Rh2PdAuNi4Ge4 in I4mm was studied in PET-OMAD-S (machine-learned potential), where its lowest Γ-point phonon frequency excluding acoustic modes (imaginary reported as negative) equals 65.85 cm-1.

Within MACE-MPA-0 (machine-learned potential), Pt₂WTi₃ in #123 is found to have a C44 of 67.35 GPa, a νH of 0.352, a longitudinal wave speed cL in a polycrystal of 4.706 km/s, a speed of sound (shear waves, polycrystal) of 2.248 km/s and a Debye temperature from elastic wave velocities of 298.8 K.

Al₃PdZr₂ in #166 was studied in EAM (force field) (remark: doubtful: it relaxed to a cell whose proportions differ from the given one's by over 8%; without LO-TO splitting), where its highest-frequency Γ mode without LO–TO splitting equals 388 cm-1.

Within GGA-PBEsol, ordered PbSe₀.₂₅Te₀.₇₅ in #123 (-1.5% (110) biaxial strain) is found to have a calculated lowest direct band-gap energy E_dir of 0.150 eV.